First-principles data

A neutral Y vacancy in Y2SiS (I41/amd) (32-atom cell, from the pure elements) was studied in hybrid DFT (HSE06) (remark: doubtful: it includes the strain energy of another functional's geometry), where its formation energy equals 5.64 eV.
Within DFT-PBEsol, NaVF₄ (P2₁/c, #14) is found to have a largest spin moment on one atom of 1.584 μB.
A slab model of the (110) surface of Ir₂ZnAl (t ≈ 13 Å, outermost Ir atoms replaced with Sc) was studied in hybrid DFT (HSE06) (remark: doubtful), where its density of states within about 0.2 eV of the Fermi level equals 0.347 states/eV per atom.
Within DFT (r2SCAN), a slab model of the (100) surface of WCo₃ (t_film ≈ 8 Å, surface ∥ parent {0001}_hex) is found to have a net magnetic moment of 0.65 μB per atom.
Within hybrid DFT (HSE06), S substituting for O (site 4 of 4) in monoclinic LaTaO₄ (site fraction 1/16) is found to have a substitution energy of 3.49 eV.
P substituting for B in AlB2-type ScB₂ (site fraction 1/16) was studied in hybrid DFT (HSE06), where its substitution energy equals -0.18 eV.
The (10-10) facet of Ir₂B₃ (P6₃/mmc, #194) (8.0 Å thick layer) was studied in hybrid DFT (HSE06), where its calculated band gap equals 0.00 eV.
Within PBEsol+SOC, the (100) facet of Ta₅Co (C2/m, #12) (4.8 Å thick layer) is found to have a net magnetic moment of 0.25 μB per atom.
Within DFT (r2SCAN), S substituting for N (site 1 of 2) in CoSb2-type IrN₂ (site fraction 1/32) is found to have a substitution energy of 0.61 eV.
Y₂TeSe (P6₃/mmc, #194) was studied in DFT-PBEsol, where its lattice constant a equals 4.079 Å, its lattice constant c equals 14.12 Å, its density equals 6.277 g/cm³, its mean distance to the nearest neighbour equals 2.878 Å and its shortest distance between two atoms equals 2.808 Å.
Ca₆Pt₅Au (Immm, #71) was studied in hybrid DFT (HSE06), where its calculated band gap equals 0.00 eV.
A neutral vacancy on the Ce sublattice in ceria (CeO₂) (Fm-3m, #225) (cell size N_atoms = 48) was studied in DFT-PBEsol, where its mean outward shift of the defect site's first shell of neighbours equals 0.098 Å and its largest shift of a host atom equals 0.098 Å.
Within HSE12s, Sc substituting for Hf in HfTiP (P31m) (1 in 9) is found to have a density of states within about 0.4 eV of the Fermi level of 0.578 states/eV per atom.
LaGa₂Ge₂ (P-3m1, #164) was studied in DFT (r2SCAN), where its density of states within about 0.4 eV of the Fermi level equals 0.307 states/eV per atom.
Within DFT-PBEsol, the (001) facet of NbFeGe (Pnma, #62) (10.5 Å thick layer) (remark: doubtful) is found to have a surface energy of 2.82 J/m².
Zr6GeBi2 (P-62m) was studied in PET-OMat-S (machine-learned potential), where its bulk modulus equals 100 GPa.
Within DFT-PBEsol, Cl substituting for Te (site 5 of 5) in Sn₄Ge₂STe₅ (P3m1, #156) (site fraction 1/20) is found to have a substitution energy of -0.20 eV.
Within DFT (r2SCAN), a neutral Co-on-Ni antisite in Co2PtNi (P4/mmm) (32-atom cell, from the pure elements) is found to have a formation energy of 0.18 eV.
Within SCAN, a neutral vacancy on the Si sublattice (site 3 of 11) in Ge₅Si₁₁ (Cm, #8) (supercell of 32 atoms, under germanium-rich conditions) (remark: doubtful: it includes the strain energy of another functional's geometry) is found to have a formation energy of 2.94 eV.
Br substituting for Se in Ti₅Se₄ (I4/m, #87) (site fraction 1/12) was studied in hybrid DFT (HSE06), where its density of states within about 0.4 eV of the Fermi level equals 0.512 states/eV per atom.
The (10-10) facet of NaN₃ (R-3m, #166) (10.5 Å thick layer) was studied in DFT (LDA), where its ionization potential equals 4.31 eV.
Within HSE12, Rh substituting for Pd (4-fold site) in Pd₂Si (P31m, #157) (site fraction 1/18) is found to have a density of states within about 0.4 eV of the Fermi level of 0.195 states/eV per atom.
Within optPBE-vdW, a neutral vacancy on the Sr sublattice (9-fold site) in Sr₃Cu₂Ge₃ (Cmcm, #63) (cell size N_atoms = 32) is found to have a density of states within about 0.4 eV of the Fermi level of 0.508 states/eV per atom.
RbSnCl₂I (P2₁/m, #11) was studied in DFT-PBEsol, where its formation energy equals -1.33 eV per atom.
Within DFT (r2SCAN), a neutral In self-interstitial in ZnInGaSe₃Te (P1, #1) (cell size N_atoms = 35) is found to have a largest shift of a host atom of 0.608 Å.
Within DFT (r2SCAN), C substituting for S (4-fold site) in Nb₃S₄ (P6₃/m, #176) (with 12.5% carbon) is found to have a lattice constant a of 9.684 Å, a lattice constant c of 3.388 Å, a mean distance from the doped site to its 4 nearest neighbours of 2.201 Å and a change in volume per atom of -2.007 %.
Within DFT (r2SCAN), neutral vanadium on the Ni site (next to 8 Ni, 2 Si and 2 V) in VNi₆Si (P4/mmm, #123) (cell size N_atoms = 32) is found to have a density of states within about 0.4 eV of the Fermi level of 0.788 states/eV per atom.
Within DFT-PBEsol, Si substituting for As (site 2 of 2) in In4PAs2Sb (I-4) (1 in 8) is found to have a substitution energy of 1.34 eV.
ScZr₂Rh₄Zn (R-3m, #166) was studied in hybrid DFT (HSE06), where its density of states within about 0.2 eV of the Fermi level equals 0.441 states/eV per atom.
InGa₃Te₃Se (P3m1, #156) was studied in CAM-B3LYP, where its calculated widest gap near the Fermi level equals 3.463 eV and its calculated gap between filled and empty levels equals 3.463 eV.
A neutral vacancy on the Ag sublattice in SrAgGe₃ (I4mm, #107) (cell size N_atoms = 25) was studied in DFT-PBEsol, where its density of states within about 0.4 eV of the Fermi level equals 0.318 states/eV per atom.
Zr₆In₄AlGa (I4/mmm, #139) was studied in r²SCAN+SOC, where its volume equals 20.9 Å³ per atom.